DFT results

Within r2SCAN, ZrPd₁₄Ag [P4/mmm] is found to have a calculated band gap of 0.00 eV. Within r2SCAN, HfMn₂Co₉ [R3̄m] is found to have a calculated band gap of 0.00 eV. Within HSE06, Pb2NpCl8 [C2/m] is found to have a calculated band gap of 3.15 eV. KBe2GaF8 [C2/m] was studied in HSE06, where its calculated band gap equals 8.62 eV.